We ran PBEsol on the (110) surface of NbNi2Zn3 (P4/mmm) (8.1 Å film) and found that its electronic density of states near the Fermi level (within about 0.2 eV) is 0.596 states/eV per atom.
When potassium hexabromoiridate (C2/m) is calculated with PBEsol, the electronic density of states near the Fermi level (within about 0.2 eV) is 0.764 states/eV per atom, the spin polarization ratio near the Fermi energy is -34.07 % and the largest atomic spin magnetic moment is 0.421 μB.
When the (110) surface of MnAuAg (I4mm) (11.7 Å film) is calculated with r²SCAN, the electronic density of states near the Fermi level (within about 0.2 eV) is 0.382 states/eV per atom and the largest atomic spin magnetic moment is 4.259 μB.
When the (11-20) BaLaZn2Si2 surface (P-3m1) (4.2 Å film) is calculated with HSE06, the electronic density of states near the Fermi level (within about 0.2 eV) is 0.585 states/eV per atom.
When the (11-20) CaPtP surface (P-6m2) (22.1 Å film) is calculated with HSE06, the electronic density of states near the Fermi level (within about 0.2 eV) is 0.372 states/eV per atom.
When the (010) Sr2AuIn3 surface (Cm) (9.7 Å film) is calculated with mTASK, the electronic density of states near the Fermi level (within about 0.2 eV) is 0.416 states/eV per atom.
When the (100) Fe3PtNi2 surface (Pmma) (3.6 Å film) is calculated with r²SCAN, the electronic density of states near the Fermi level (within about 0.2 eV) is 0.843 states/eV per atom, the spin polarization ratio near the Fermi energy is -61.88 % and the largest atomic spin magnetic moment is 3.234 μB.
When Ir2Ni5Ga (Fmmm) is calculated with r²SCAN, the electronic density of states near the Fermi level (within about 0.2 eV) is 1.292 states/eV per atom, the G_Hill is 93.76 GPa, the VRH-averaged elastic modulus E is 249.4 GPa, the ν_VRH is 0.330, the polycrystalline longitudinal elastic wave velocity vl is 5.311 km s⁻¹ and the transverse wave speed cT in a polycrystalline solid is 2.675 km s⁻¹.
When the (001) GaAl2PAs2 surface (Immm) (17.0 Å film) is calculated with r²SCAN+D3(BJ), the electronic density of states near the Fermi level (within about 0.2 eV) is 0.326 states/eV per atom.
We ran r²SCAN on InAu3Sn (Pmmn) and found that its electronic density of states near the Fermi level (within about 0.2 eV) is 0.394 states/eV per atom.
When the (110) Rh2Sn surface (Pnma) (6.7 Å film) is calculated with HSE12, the electronic density of states near the Fermi level (within about 0.2 eV) is 0.397 states/eV per atom.
We ran LDA (VWN) on IrNiGe2 (Pmc21) and found that its electronic density of states near the Fermi level (within about 0.2 eV) is 0.319 states/eV per atom.
We ran r²SCAN+SOC on the (100) YTiIr2Al surface (I-4m2) (6.0 Å film) and found that its electronic density of states near the Fermi level (within about 0.2 eV) is 0.505 states/eV per atom.
When the (101) Ti3Ru2 surface (P4/mmm) (6.0 Å film) is calculated with r²SCAN+rVV10, the electronic density of states near the Fermi level (within about 0.2 eV) is 0.839 states/eV per atom.
We ran LDA on the (11-20) Sr2PdCuAs2 surface (P-6m2) (6.3 Å film) and found that its electronic density of states near the Fermi level (within about 0.2 eV) is 0.749 states/eV per atom.
When BaPd2SnSb (P21/m) is calculated with PBEsol (remark: doubtful), the electronic density of states near the Fermi level (within about 0.2 eV) is 0.470 states/eV per atom.
When Fe2MnGeN (I4/mcm) is calculated with vdW-DF2 (remark: not the ground state), the electronic density of states near the Fermi level (within about 0.2 eV) is 0.841 states/eV per atom, the spin polarization ratio near the Fermi energy is 24.71 % and the largest atomic spin magnetic moment is 0.780 μB.
When La3Ag2Zn (P4/mmm) is calculated with WC, the electronic density of states near the Fermi level (within about 0.2 eV) is 1.065 states/eV per atom.
We ran LDA on the (100) BaPdSiGe2 surface (I4mm) (4.5 Å film) and found that its electronic density of states near the Fermi level (within about 0.2 eV) is 0.653 states/eV per atom.
When the (100) MgAg2Cu surface (I-4m2) (7.9 Å film) is calculated with r²SCAN, the electronic density of states near the Fermi level (within about 0.2 eV) is 0.301 states/eV per atom.
We ran PBEsol on the (001) BaIr2 surface (P4332) (5.0 Å film) and found that its electronic density of states near the Fermi level (within about 0.2 eV) is 0.946 states/eV per atom.
We ran N12 on a sheet of Zr2SSeTe2 (Pm) (3 layers) and found that its electronic density of states near the Fermi level (within about 0.2 eV) is 0.194 states/eV per atom.
We ran TM on SrPt2InSb (P21/m) and found that its electronic density of states near the Fermi level (within about 0.2 eV) is 0.527 states/eV per atom.
When the (010) surface of La5Sn2Ge (Pbam) (12.7 Å film) is calculated with mBEEF, the electronic density of states near the Fermi level (within about 0.2 eV) is 0.857 states/eV per atom.